Simulation summary

Crystal	Symmetry	Method	Result
Li2AlNbO4	P63/mmc	r²SCAN	shear modulus 111 GPa; Young's modulus 271 GPa
Th2HfSe6	P-31m	r2SCAN+rVV10	formation energy -1.75 eV/atom